DFT results

crystal; case; method; remark; result
O vacancy near the amorphous SiO2/β-Ga2O3(010) interface; 0.9 Å into β-Ga2O3 from interface 1, site bonded to 3 Ga; HSE06; "one site in one model; a metastable level; this method missed its lab check"; "ε(+2/+1) above the β-Ga2O3 valence band maximum 3.09 eV; transition level below conduction band of β-Ga2O3 (+2/+1) 1.10 eV; ε(+2/+1) − E_VBM, a-SiO2 3.62 eV; trap level (+2/+1) below E_C of a-SiO2 3.86 eV; ε(+1/0) above the β-Ga2O3 valence band maximum 2.60 eV; transition level below conduction band of β-Ga2O3 (+1/0) 1.59 eV"
C on O's site with added H near the interface of amorphous Al2O3 on β-Ga2O3(-201); 0.8 Å from interface 1 on the β-Ga2O3 side; HSE06; "one site in one model; the passivant doesn't stay bonded at the defect; includes a wider rearrangement of the stack; an unsure charge correction; this method missed its lab check"; ε(+5/+1) above the β-Ga2O3 valence band maximum 2.80 eV